DFT results

Q: What does r2SCAN give for Bi2ScO4F [P4/mmm]?
A: The electric field gradient V_zz at Bi is -37.7 ×10²¹ V/m², the Bi quadrupolar asymmetry parameter η_Q is 0.00, the modulus of the bismuth nuclear quadrupole coupling e²Qq/h is 385 MHz, the highest ν_NQR(Bi) is 64.2 MHz, the electric field gradient V_zz at Sc is -0.29 ×10²¹ V/m² and the Sc quadrupolar asymmetry parameter η_Q is 0.00.